Calculated properties

* Al12PdSc4 [Im-3m]: r²SCAN plasma frequency 2.78 eV, root-mean-square Fermi velocity 4.06 ×10⁵ m/s, resistivity–mean free path product (ρλ) 28.8 ×10⁻¹⁶ Ω m²